Simulation summary

Calculations on NiPd2Te2 (#72) (r2SCAN-optimized geometry with lattice parameters c < a < b) with HSE06 + Boltzmann transport with a constant relaxation time (remark: the same calculation in r2SCAN missed its lab check on Hall coefficients for a constant mean free path; the mean Hall coefficient's sign depends on the scattering that is assumed) yield an ordinary low-field Hall coefficient R_H for B ∥ a at 295 K (negative for electrons) of 5.42 ×10⁻¹⁰ m³/C, an initial slope dρ_H/dB of the ordinary Hall resistivity for B ∥ b at 295 K (negative if electron-like) of -2.06 ×10⁻¹⁰ m³/C, an ordinary part of the weak-field Hall coefficient at 295 K for H//c (R_H < 0 if electron-like) of 1.46 ×10⁻¹⁰ m³/C and an ordinary ⟨R_H⟩ (295 K, B → 0, orientation average) of 1.61 ×10⁻¹⁰ m³/C.